Calculations on the V$_\text{Zn}^{0}$ defect in orthorhombic SnZnKCs in Ama2, no. 40 (32-atom cell, chemical potentials of the pure elements) with optPBE-vdW (remark: doubtful: it includes the strain energy of another functional's geometry) yield a formation enthalpy of 0.9 eV.
Calculations on tetragonal InCu$_2$Sc$_2$ in P4/mbm, no. 127 with GGA-PBEsol yield an average volume per atom of 17 Å^3/atom.